Simulation summary

orthorhombic KNb3O8 (Cmmm, No. 65) by HSE06 hybrid DFT => calculated least direct gap 3.14 eV